Calculated properties

Crystal & Symmetry & Functional & Interband ε2 (0.5 eV) & Interband ε2 (0.75 eV) & Interband ε2 (1 eV) & Interband ε2 (1.25 eV) & Interband ε2 (1.5 eV) & Interband ε2 (2 eV) \\
\hline
Ir$_{2}$Zn$_{5}$ & C2/c, #15 & r²SCAN & 48 & 46 & 36 & 32 & 26 & 19 \\
SrRuGa4 & Pmma & r²SCAN & 31 & 25 & 18 & 18 & 17 & 20 \\
Ti6Ir7Ga16 & Fm-3m & r²SCAN & 61 & 39 & 26 & 21 & 26 & 27 \\
La$_{6}$Sb$_{2}$As$_{3}$Se & C2/m, #12 & r2SCAN+rVV10 & 0.66 & 0.32 & 0.80 & 3.2 & 6.5 & 7.3 \\